Simulation summary

B2GP-PLYP-D3(BJ)//ωB97X-D3(BJ) run on gas-phase dissociative electron attachment e⁻ + RhCp(CO)(NCMe) → RhCp(NCMe)⁻ + CO, NCMe: acetonitrile (remark: not checked against measurements) finished: thermochemical threshold at 0 K = 0.88 eV
HSE06 on r2SCAN geometries run on amorphous In-Ga-Zn oxide (In:Ga:Zn = 1:1:2), O atom (bonded to 1 Ga and 3 Zn; 2.88 Å from the defect) at an O vacancy with one H 2.2 Å away (charge -1; as H on metal; the missing O was bonded to 2 Ga and 1 Zn; the metals nearest to the vacant site are Ga at 1.6 Å, Zn at 1.7 Å, Ga at 2.7 Å, Zn at 3.1 Å and Zn at 3.2 Å) (remark: such values missed their lab check; a learned potential made the glass; metals trap two of the electrons, and in HSE06 such forms are almost never as stable as charge +1; includes a lasting rearrangement of the glass) finished: oxygen-17 quadrupolar coupling C_Q = -2.93 MHz
TASK run on C on O's site with added H near the interface of amorphous SiO2 on amorphous InGaZnO4, 1.7 Å into the amorphous InGaZnO4 from interface 1 (remark: one site in one model; shallow levels aren't counted; the passivant doesn't stay bonded at the defect; a nearby site is lower; a lower state of another sort isn't counted; includes a wider rearrangement of the stack; its depth differs with its charge) finished: energetically favored charge state with the Fermi level at the top of the valence band of amorphous InGaZnO₄ = 7 e, equilibrium defect charge in the n-type limit, EF = EC of amorphous InGaZnO₄ = -1 e
r2SCAN+rVV10 run on clean platinum (111) surface, reaction F* + SiMe3* → SiMe3F (ligand's removal by a reducing agent's fragment; following SiMe3F → SiMe3* + F*; the grafted Si is bonded to one Pt of the surface), 1.07 nm² supercell (remark: not checked against measurements; its electronic state is in doubt) finished: reaction energy ΔEr to the isolated products = -0.25 eV, surface reaction energy excluding product desorption = -0.84 eV, E_des (product) = 0.60 eV